| Compound | Symmetry | System | Functional | Remark | Result |
|---|---|---|---|---|---|
| an O vacancy near the interface of SiO2 on Si(001) (model 2) | - | 1.4 Å into the Si from interface 1, total charge 0, reaction: Si-Si + H2 → Si-H + H-Si | r2SCAN | one path at one site in one model; may include a change elsewhere in the stack; the reactants have a lower arrangement; not checked against measurements | activation barrier in the forward direction 2.08 eV; reaction energy ΔEr (EFS − EIS) 0.29 eV |
| single-layer WS2 stacked on polar single-layer Al2Se3 with the α-In2Se3 structure | - | 2×2 on √3×√3 R30°, polar layer lattice-matched by strain and polarized away from WS2, contact on its octahedral side | HSE06 on r²SCAN+rVV10 geometries | not checked against measurements | E_VBM(WS2) − E_VBM(polar layer) 0.801 eV; WS2 VBM with respect to the vacuum level below the polar layer -4.088 eV; conduction band offset of WS2 relative to the polar layer 0.919 eV; WS2 CB edge vs. vacuum below the polar layer -1.758 eV |
| gaseous HfCl4(OMe2) | - | name: tetrachloro(dimethyl ether)hafnium | binary-encounter-Bethe (BEB) theory on Hartree-Fock orbitals with an ωB97M-V threshold | not checked against measurements; Hartree-Fock's electronic state may differ from DFT's | maximum total electron ionization cross section σ_max 22.3 Å²; energy of the electron-impact ionisation cross-section maximum 75 eV |
| MoSi2 | I4/mmm | C11b structure, in tension along [100], other stresses relaxed | r2SCAN | not checked against measurements; approximate; only a few wavevectors were tested | Cauchy stress at the first lattice instability (soft-phonon type) 38.8 GPa; critical engineering tensile strain εc for the first lattice instability 14.7 % |